monoclinic GaPd2Se [P21/m, No. 11], non-spin-polarized; r²SCAN; ρ_calc: 8.67 g/cc; energy of cohesion: 3.81 eV per atom; density of states at the Fermi level: 0.508 per eV per atom
CGaMn2 MAX phase; r²SCAN; ρ_calc: 7.05 g/cc; energy of cohesion: 4.40 eV per atom; density of states at the Fermi level: 0.385 per eV per atom; vs lab value: density = 6.96 g/cm³ (theoretical density from lattice parameters)